Calculated properties

compound & space group & method & result \\
\hline
C$_8$H$_{16}$O$_4$ & I4, No. 79 & r2SCAN+rVV10 shifted to the HSE06 gap & refractive index at 589 nm (across c) 1.58; refractive index at 589 nm (along c) 1.56 \\
HoErCF2 & P3m1 & r2SCAN & electron density of states mass 1.3 m_e; effective density of conduction states at 300 K 3.9e+19 per cm³; distance to the next conduction band 3.09 eV; hole mass 2.3 m_e; hole density of states mass 7.9 m_e; effective density of valence states at 300 K 5.6e+20 per cm³ \\
ordered Mg$_{0.25}$Zn$_{0.75}$S & P-43m, No. 215 & r2SCAN & distance to the next valence band 0.00 eV \\
VW3Cr2 & P4/mmm & r2SCAN & absorption of a small sphere in water (400 to 700 nm) 9.1 μm²/μm³; absorption of a small sphere in water (700 to 1350 nm) 4.0 μm²/μm³ \\